## amorphous InGaZnO4, O atom (neighbours Ga at 1.85 Å (which has 5 O), In at 2.14 Å (6 O), In at 2.24 Å (6 O)), defect-free, quenched sample 2, 1 eV broadening, energy scale calibrated to ZnO's measured peak
r²SCAN with half a core hole results
remark: such values missed their lab check; a learned potential made the glass
O K-edge onset energy (σ = 0.25 Mb): 531.41 eV
absorption-weighted mean photon energy ⟨E⟩ at the O K edge from 528 to 548 eV: 538.62 eV
O K-edge XAS peak position (1st of 6 peaks): 533.5 eV
energy of the 2nd of 6 maxima in the oxygen K-edge X-ray absorption spectrum: 535.8 eV
O K-edge photoabsorption peak location (no. 3 of 6): 538.0 eV
oxygen K-edge absorption peak energy (4th of 6 peaks): 540.2 eV